| formula | case | theory | remark | shortest Ru-Ru bond distance [Å] | d_max(Ru–Ru) [Å] | surface–adsorbate Ru–O bond length [Å] |
|---|---|---|---|---|---|---|
| bare Ru(0001) | surface Ru atom (bonded to 9 Ru, and to O of the adsorbate; level with the adsorbate-free surface's top heavy atom) beside reacted WOCl4 (split into Cl3OW (on Ru) and Cl (on Ru)), coverage 0.99 per nm² | r2SCAN+rVV10 | other products may be lower | 2.57 | 2.81 | 2.11 |